Simulation summary

revTPSS gives Ge$_2$BiGaTe$_5$ [P3m1] (remark: doubtful: it includes the strain energy of another functional's geometry) a heat of formation of -0.15 eV per atom.
vdW-DF2 predicts that the Zr-Co-Ni-In compound Zr$_2$CoNiIn [Cmmm] (remark: doubtful: it includes the strain energy of another functional's geometry) has a heat of formation of -0.27 eV per atom.
rev-vdW-DF2 predicts that Zn$_4$HfSiO$_8$ [I$\bar{4}$] (remark: doubtful: it includes the strain energy of another functional's geometry) has a heat of formation of -2.23 eV per atom.
GGA-PBEsol gives Hf2NbSe6 [Immm] (remark: doubtful: it includes the strain energy of another functional's geometry) a heat of formation of -0.76 eV per atom.
GGA-PBEsol gives SrPbNb2O6 [P4/mmm] a heat of formation of -2.49 eV per atom.
optB88-vdW gives the indium gallium aluminum antimonide In$_2$GaAlSb$_4$ [Pm] a heat of formation of -0.15 eV per atom.
GGA-PBEsol predicts that a free-standing 2D crystal of rhenium sulfide selenide (ReSeS) (remark: doubtful: it includes the strain energy of another functional's geometry) has a heat of formation of -0.25 eV per atom.
PET-OMat-S (machine-learned potential) predicts that the magnesium cobalt nickel carbide Mg$_2$Co$_3$Ni$_3$C$_2$ [P$\bar{4}$m2] has a heat of formation of -0.12 eV per atom.
GGA-PBE gives the tantalum vanadium carbide TaVC$_2$ [P3m1] a heat of formation of -0.04 eV per atom.
r²SCAN gives GaAl$_5$P$_3$As$_3$ [P3m1] a heat of formation of -0.65 eV per atom.
GGA-PBEsol predicts that the calcium zirconium ruthenium oxide Ca$_2$ZrRuO$_6$ [P4/mmm] (remark: not the ground state) has a heat of formation of -2.49 eV per atom.
AM05 gives the niobium zirconium molybdenum boride NbZr$_2$MoB$_8$ [Pmmm] (remark: doubtful: it includes the strain energy of another functional's geometry) a heat of formation of -0.88 eV per atom.